With transition-state theory on r²SCAN+rVV10, we obtain for the reaction Ru(tmm)(CO)3 → C7H5O3Ru* + H* (by C-H scission; Ru(tmm)(CO)3 = tricarbonyl(trimethylenemethane)ruthenium) at a full inhibitor layer of acetic acid (bound by AcOH → C2H3O* + O* + ½ H2; 3.9 per nm²), less one molecule per cell, on clean molybdenum (110) surface (1.54 nm² surface unit cell, gas-phase pressure of 10 Pa) (remark: not checked against measurements; no path to this product was searched; with estimated vibrations) a log10 of the rate constant of the reverse reaction in s⁻¹ at 250 °C of 1.7.
Calculations on the reaction C12H28NSi* + H2 → SiMe2(nOct)(NMe2) + H* at a full inhibitor layer of (dimethylamino)dimethyl(octyl)silane (bound by SiMe2(nOct)(NMe2) → SiC12H28N* + ½ H2; 1.3 per nm²) on bare Cu(111) (1.48 nm² cell, gas at 10 Pa) with transition-state theory on r²SCAN+rVV10 (remark: this method missed its lab check on layers' densities and losses; crowded by its periodic images) yield a log10 of the rate constant of the reverse reaction in s⁻¹ at 250 °C of 1.3 and a lg of the reactive collision probability at the surface at 250 °C of -5.7.
With transition-state theory on optB88-vdW//r²SCAN+rVV10, we obtain for the reaction MoO2Cl2 → MoO2Cl* + Cl* on W(110) with a (2×1) array of threefold-coordinated O adatoms at a coverage of 0.5 ML (1.13 nm² surface unit cell, gas-phase pressure of 10 Pa) (remark: r2SCAN+rVV10 missed its lab check on sticking probabilities; a lower path may exist; a structure isn't fully relaxed; other bonds change too) a log10 of the rate constant of the reverse reaction in s⁻¹ at 250 °C of 7.3.
Calculations on the reaction N-H* + Hf(MeCp)2Me(OMe) → N-Hf(MeCp)2(OMe)* + CH4 (Hf(MeCp)2Me(OMe) = methoxo(methyl)bis(methylcyclopentadienyl)hafnium) on Si(100)-(2×1), with one NH2 and one H on each dimer, and every NH2 on the same side of the row (1.18 nm² cell, gas at 10 Pa) with transition-state theory on optB88-vdW//r²SCAN+rVV10 (remark: r2SCAN+rVV10 missed its lab check on sticking probabilities) yield a log10 of the rate constant of the reverse reaction in s⁻¹ at 250 °C of -8.1 and a lg of the reactive collision probability at the surface at 250 °C of -9.1.
Calculations on the reaction [C2H5S2]* + Ru(tmm)(CO)3 → [C2H5S2]Ru(tmm)(CO)2* + CO (Ru(tmm)(CO)3 = tricarbonyl(trimethylenemethane)ruthenium) at a full inhibitor layer of 1,2-ethanedithiol (bound by ethanedithiol → C2H5S2* + ½ H2; 3.4 per nm²), less one molecule per cell, on bare TiN(100) (1.78 nm² cell, gas at 10 Pa) with transition-state theory on optB88-vdW//r²SCAN+rVV10 (remark: not checked against measurements; a higher saddle may lie on the way; an unconfirmed saddle; other bonds change too; the reference layer relaxed to a lower form; with estimated vibrations) yield a log10 of the rate constant of the reverse reaction in s⁻¹ at 250 °C of 3.6.
With transition-state theory on optB88-vdW//r²SCAN+rVV10, we obtain for the reaction Hf(NMe2)4 → HfC8H24N4(H)* (in which the surface's O-H bond parts, with what it took from the surface in brackets; Hf(NMe2)4 = tetrakis(dimethylamido)hafnium) at a full inhibitor layer of p-toluidine (bound by toluidine + OH* → C7H8N* + H2O; 4.2 per nm²) on amorphous HfO2 with 6.7 OH per nm² (1.19 nm² cell, gas at 10 Pa) (remark: not checked against measurements; a higher saddle may lie on the way; a product has no bond to the surface, and might desorb; one patch of a glass that a learned potential made; other bonds change too; with estimated vibrations) a log10 of the rate constant of the reverse reaction in s⁻¹ at 250 °C of -2.3.
With transition-state theory on optB88-vdW//r²SCAN+rVV10, we obtain for the reaction C6H13S* → C6H13* + S* at a full inhibitor layer of hexanethiol (bound by HexSH → C6H13S* + ½ H2; 5.7 per nm²) on clean ruthenium (0001) surface (surface cell area 1.57 nm²) (remark: r2SCAN+rVV10 missed its lab check on layers' densities and losses; the products may lie far above their lowest places; with estimated vibrations) a log10 of the rate constant of the reverse reaction in s⁻¹ at 250 °C of 9.6.
Calculations on the reaction MoCl5 → MoCl4* + Cl* at a full inhibitor layer of aniline (bound by aniline + OH* → C6H6N* + H2O; 3.3 per nm²), less one molecule per cell, on hexagonal-phase La$_{2}$O$_{3}$(0001) hydroxylated to 10.0 OH groups/nm² (1.20 nm² surface unit cell, gas-phase pressure of 10 Pa) with transition-state theory on HSE06-D3(BJ)//r²SCAN+rVV10 (remark: not checked against measurements; a product has no bond to the surface, and might desorb; a surface atom is drawn up, over an unknown barrier; from a constrained structure, not a true saddle; other bonds change too; the slab has a lower form; the surface has many forms, and lower ones may exist; with estimated vibrations) yield a log10 of the rate constant of the reverse reaction in s⁻¹ at 400 °C of 6.2.
With transition-state theory on r²SCAN+rVV10, we obtain for the reaction WF6 → WF5* + F* at a full inhibitor layer of bis(dimethylamino)dimethylsilane (bound by SiMe2(NMe2)2 + H* → SiC4H12N* + C2H7N; 1.8 per nm²) on amorphous Al$_{2}$O$_{3}$ surface with an OH density of 7.2 nm⁻² (1.11 nm² surface unit cell, gas-phase pressure of 10 Pa) (remark: not checked against measurements; a product has no bond to the surface, and might desorb; a surface atom is drawn up, over an unknown barrier; from a constrained structure, not a true saddle; one patch of a glass that a learned potential made; other bonds change too; the slab has a lower form; the top may be a constrained point on the way into the layer; with estimated vibrations) a log10 of the rate constant of the reverse reaction in s⁻¹ at 400 °C of -3.1.
With transition-state theory on HSE06-D3(BJ)//r²SCAN+rVV10, we obtain for the reaction N-H* + Ru(EtCp)(dmpd) → N-Ru(dmpd)* + EtCpH (Ru(EtCp)(dmpd) = (2,4-dimethylpentadienyl)(ethylcyclopentadienyl)ruthenium) at a full inhibitor layer of acetic acid (bound by AcOH + NH2* → C2H3O2* + NH3; 4.3 per nm²), less one molecule per cell, on amorphous Si$_{3}$N$_{4}$ with 4.3×10¹⁴ cm⁻² NH$_{2}$ and 4.3×10¹⁴ cm⁻² NH (1.16 nm² surface unit cell, gas-phase pressure of 10 Pa) (remark: not checked against measurements; a spectator ligand has slipped on or left its metal; its edge-sharing tetrahedra may be unusually reactive; one patch of a glass that a learned potential made; the slab has a lower form; with estimated vibrations) a log10 of the rate constant of the reverse reaction in s⁻¹ at 250 °C of 11.0.